Simulation summary

At the r²SCAN+SOC level, a neutral Sn vacancy defect (Vac_Sn) (5-fold site) in BiSn₃Mg₄Sr₂ (space group P4̄m2) (30 atoms/cell) (remark: doubtful) shows a DOS within ~0.4 eV of E_F of 0.290 states/eV per atom.